Calculated properties

Compound, Space group, System, Method, "Shortest Mn–As bond length, q = +2 [Å]", "Shortest Mn–As bond length, q = +1 [Å]"
CuAu-ordered GaAlAs2, P-4m2, "interstitial Mn, an ordered alloy", HSE06, 2.51, 2.45